First-principles data

At the ωB97M-V//ωB97X-D3(BJ) level, the gas-phase dissociative electron attachment e⁻ + GeH2(NMe2) → GeH(NMe2)⁻ + H (remark: not checked against measurements) shows a thermodynamic energy threshold E<sub>thr</sub> at 0 K of 1.41 eV.
At the CCSD(T)//ωB97X-D3(BJ) level, the gas-phase dissociative electron attachment e⁻ + ZnH(NEtMe) → Zn(NEtMe)⁻ + H (remark: not checked against measurements) shows a thermodynamic energy threshold E<sub>thr</sub> at 0 K of 2.15 eV.
According to r2SCAN-D4//ωB97X-D3(BJ), the gas-phase dissociative ionization e⁻ + GaMe2F → GaMeF + CH3⁺ + 2 e⁻ (remark: not checked against measurements) has a thermodynamic energy threshold E<sub>thr</sub> at 0 K of 13.10 eV.
According to B2GP-PLYP-D3(BJ)//ωB97X-D3(BJ), the gas-phase ion-pair formation e⁻ + i-C3F7 → CF3CCF3⁺ (rearranged) + F⁻ + e⁻ (parent molecule: heptafluoroisopropyl radical) (remark: not checked against measurements) has a thermodynamic energy threshold E<sub>thr</sub> at 0 K of 9.84 eV.
According to B2GP-PLYP-D3(BJ)//ωB97X-D3(BJ), the gas-phase dissociative ionization e⁻ + InF3(NHMe2) → InF2(NHMe2)⁺ + F + 2 e⁻ (remark: not checked against measurements) has a thermodynamic energy threshold E<sub>thr</sub> at 0 K of 12.03 eV.
At the B2GP-PLYP-D3(BJ)//ωB97X-D3(BJ) level, the gas-phase ion-pair formation e⁻ + IF5 → IF4⁺ + F⁻ + e⁻ (remark: not checked against measurements) shows a thermodynamic energy threshold E<sub>thr</sub> at 0 K of 10.05 eV.
According to CCSD(T)//ωB97X-D3(BJ), the gas-phase dissociative ionization e⁻ + SeF2 → SeF⁺ + F + 2 e⁻ (remark: not checked against measurements) has a thermodynamic energy threshold E<sub>thr</sub> at 0 K of 13.34 eV.
According to ωB97M-V//ωB97X-D3(BJ), the gas-phase dissociative ionization e⁻ + GaMe2(SH) → GaMe(SH) + CH3⁺ + 2 e⁻ (remark: not checked against measurements) has a thermodynamic energy threshold E<sub>thr</sub> at 0 K of 12.93 eV.
According to PBE0-D3(BJ)//ωB97X-D3(BJ), the gas-phase DEA channel InCl<sub>2</sub>(OCH<sub>2</sub>CF<sub>3</sub>) + e⁻ → InCl<sub>2</sub>⁻ + OCH<sub>2</sub>CF<sub>3</sub> (remark: not checked against measurements) has a thermodynamic energy threshold E<sub>thr</sub> at 0 K of -0.32 eV.
At the B2GP-PLYP-D3(BJ)//ωB97X-D3(BJ) level, the gas-phase dissociative ionization e⁻ + Nb(O)H3 → Nb(O)H2 + H⁺ + 2 e⁻ (remark: not checked against measurements) shows a thermodynamic energy threshold E<sub>thr</sub> at 0 K of 16.45 eV.
According to CCSD(T)//ωB97X-D3(BJ), gas-phase dissociative attachment (e + NCl<sub>2</sub>Br → Br + NCl<sub>2</sub>⁻, anion made up of weakly associated fragments) (remark: not checked against measurements) has a thermodynamic energy threshold E<sub>thr</sub> at 0 K of -1.07 eV.
At the B2GP-PLYP-D3(BJ)//ωB97X-D3(BJ) level, dissociative electron capture by gaseous CoOCl<sub>2</sub> to give CoOCl⁻ and atomic chlorine (remark: not checked against measurements) shows a thermodynamic energy threshold E<sub>thr</sub> at 0 K of -1.73 eV.
At the B2GP-PLYP-D3(BJ)//ωB97X-D3(BJ) level, dissociative electron capture by gaseous LaBr<sub>3</sub> to give LaBr<sub>2</sub> + Br⁻ (remark: not checked against measurements) shows a thermodynamic energy threshold E<sub>thr</sub> at 0 K of 1.39 eV.
At the CCSD(T)//ωB97X-D3(BJ) level, the gas-phase ion-pair formation e⁻ + GeMe2F2 → GeMeF2⁻ + CH3⁺ + e⁻ (remark: not checked against measurements) shows a thermodynamic energy threshold E<sub>thr</sub> at 0 K of 10.87 eV.
According to CCSD(T)//ωB97X-D3(BJ), the gas-phase dissociative ionization e⁻ + GaMe3(C2H4) → GaMe3⁺ + C2H4 + 2 e⁻ (remark: not checked against measurements) has a thermodynamic energy threshold E<sub>thr</sub> at 0 K of 8.88 eV.
At the ωB97M-V//ωB97X-D3(BJ) level, the gas-phase DEA channel AlH(NH<sub>2</sub>) + e⁻ → AlH⁻ + NH<sub>2</sub> (remark: not checked against measurements) shows a thermodynamic energy threshold E<sub>thr</sub> at 0 K of 2.87 eV.